Formula, Method, Remark, Calculated energy gap including band tails [eV]
amorphous Si0.71Sc0.29O1.86, DFT-r2SCAN, a learned potential made the glass, 4.49
amorphous Si53Al29Y18 oxynitride with 6% N, DFT-HSE06, a learned potential made the glass, 5.06
amorphous Al0.7Ta0.21Si0.09O1.75, DFT-r2SCAN, a learned potential made the glass, 4.05
"amorphous silicon tantalum oxynitride (Ta/(Si+Ta) = 0.28, N/(N+O) = 0.1)", DFT-HSE06, a learned potential made the glass, 4.23
"amorphous silicon tantalum oxynitride (Ta/(Si+Ta) = 0.45, N/(N+O) = 0.39)", DFT-HSE06, a learned potential made the glass, 3.11
amorphous Si84Sr16 oxide, DFT-HSE06, a learned potential made the glass, 5.26
amorphous Si0.76La0.24O1.88, DFT-HSE06, a learned potential made the glass, 6.03